Simulation summary

With HSE, we obtain for the Sc–Zr complex (ScAl–ZrAl) in wurtzite AlN (charge 0, spin 1/2, about C1 symmetry, nucleus: Al with 4 N at 1.88 to 1.89 Å, 3.2 Å from the atom with the most spin) a quadrupole coupling eQVzz/h of ²⁷Al of 1.67 MHz, a field-gradient asymmetry η of 0.47, a net spin on the atom (in its Voronoi cell) of 0.004 electrons, a net s spin on the atom (in its PAW sphere) of 0.002 electrons and a net p spin on the atom (in its PAW sphere) of 0.001 electrons.
Calculations on the F–Zn complex (FO–ZnAl) in sapphire (Al2O3) (charge -1, spin 1/2, about C1 symmetry, nucleus: Al with 5 O at 1.83 to 2.00 Å, 3.27 Å from the atom with the most spin) with DD-PBE0 on HSE06 geometries (remark: this charge is never the stable one; the sign means little, as η is near 1) yield a quadrupole coupling eQVzz/h of ²⁷Al of -3.36 MHz.